Calculated properties

crystal & space group & case & method & remark & result \\
\hline
Rh$_4$P$_4$Se$_3$S & R3 & - & HLE16 & - & electron band mass 0.43 m0 \\
MnRhNiGa & Pmmm & - & PBEsol & - & magnetic moment per atom 1.11 Bohr magnetons per atom \\
δ-hafnium nitride & - & +1.2% uniaxial strain along [111] & revTPSS & - & DOS within ~0.2 eV of E$_F$ 0.303 states/eV per atom; average Fermi velocity 10.78 10⁵ m/s; strain energy 1.622 meV atom⁻¹; uniaxial stress (tension positive) 3.787 GPa \\
Ba$_2$RuPbS$_6$ & P4/mmm & at 4 GPa & r2SCAN & - & volume change -5.692 % \\
sodium chromate & R$\bar{3}$ & - & PBEsol & - & static k value 6.8 \\
SrCu$_2$O$_3$ & Cmmm & - & HSE06 & - & DOS within ~0.2 eV of E$_F$ 0.192 states/eV per atom \\
V$_4$Pt$_3$Co & P4/mmm & - & AM05 & - & DOS within ~0.2 eV of E$_F$ 1.412 states/eV per atom \\
Sn2SeTe & - & sheet, +1.2% biaxial strain in its plane & PBEsol & doubtful: the gap is so narrow that the bands may be inverted & electron band mass 0.10 m0 \\
ordered Cs$_{0.5}$K$_{2.5}$As & P3m1 & - & rSCAN & doubtful: it includes the strain energy of another functional's geometry & E$_f$ -0.41 eV atom⁻¹ \\
PbMgSe$_2$ & R$\bar{3}$m & P-1 order with 50% unlike pairs & PBEsol & - & relative energy E$_{rel}$ (reference: C2/m ordering) -17.86 meV atom⁻¹ \\
SrCaSnP$_2$ & Cmc2$_1$ & - & r2SCAN & - & electron band mass 0.48 m0 \\
ZrRuSi & P$\bar{6}$2m & +4.5% uniaxial strain along [11-20] & MACE-MPA-0 (machine-learned potential) & - & strain energy 20.20 meV atom⁻¹; uniaxial stress (tension positive) 8.840 GPa \\
RbAs$_4$N$_3$O$_6$ & P6/mmm & - & rev-vdW-DF2 & without LO-TO splitting & highest optical phonon frequency at Γ 2117 cm^-1 \\
CoAg4Cu5 & P3m1 & - & PET-OMat-S (machine-learned potential) & - & lowest ω$_{opt}$(Γ) (< 0 if imaginary) 24.67 cm^-1 \\
Ru$_5$Au & P4/mmm & on the lattice of Pt5Au & PET-OMat-S (machine-learned potential) & - & modulus of rigidity (Hill average) 81.17 GPa; VRH Young's modulus 206.7 GPa; elastic modulus C$_{11}$ 325.0 GPa; elastic modulus C$_{12}$ 77.74 GPa; elastic modulus C$_{13}$ 95.11 GPa; elastic modulus C$_{33}$ 204.1 GPa \\
In3Al2N4Sb & R3m & at 3 GPa & HLE17 & - & DOS within ~0.2 eV of E$_F$ 0.093 states/eV per atom \\
CoPtIr$_2$Si$_5$ & P3m1 & - & HSEsol & - & calculated energy band gap 0.00 eV \\
Sn3SSeTe & Imm2 & - & PET-OMAD-S (machine-learned potential) & - & mean atomic volume 27.0 Å³ per atom \\
Zr6Ge2N & P-31m & +1% biaxial strain in the (11-20) plane & r2SCAN & - & mean atomic volume 20.7 Å³ per atom \\
BaBi2O4 & R-3m & - & MACE-MPA-0+D3(BJ) (machine-learned potential) & without LO-TO splitting & highest optical phonon frequency at Γ 640 cm^-1 \\
Sc$_4$Pd$_4$SnPb & P4/m & - & PBEsol & - & mean atomic volume 18.8 Å³ per atom \\
In$_5$Ga$_3$Se$_7$S & P3m1 & - & PBEsol+D3(BJ) & doubtful: it includes the strain energy of another functional's geometry & E$_f$ -0.45 eV atom⁻¹ \\
CaInI$_3$ & P2$_1$/m & - & vdW-DF3-opt1 & - & mean atomic volume 39.7 Å³ per atom \\
Pb$_2$SnZnTe$_4$ & R$\bar{3}$m & - & HSE06 & - & calculated energy band gap 0.00 eV \\